Al(C<sub>2</sub>H<sub>5</sub>)<sub>3</sub>Cl adsorbed on IrAl(110) exposing both Al and Ir atoms | rev-vdW-DF2 (remark: a bond is so stretched that an adsorbate may be little more than its pieces; some starts fell apart, so it may be short-lived) | net charge of the adsorbed species by Bader analysis -0.08 e | adsorption-induced work function shift Δφ for a surface area of 1.02 nm² per adsorbate -0.61 eV | highest-frequency harmonic mode of the adsorbate 3012 cm-1
pristine RuAl (110) facet, Cl atom (bonded to Al and 2 Ru of the surface) of reacted HfCl4 (split into Cl3Hf (on Al and Ru) and Cl (on Al and Ru)), coverage 1.00 per nm² | r2SCAN on r2SCAN+rVV10 geometries (remark: other products may be lower) | Q<sub>Bader</sub> of Cl (ground state) -0.64 e | Bader atomic charge q(Cl) in the core-hole final state, hole charge counted -0.12 e | core-hole-induced increase in the adsorbate's Bader electron count (overestimates CT) 0.54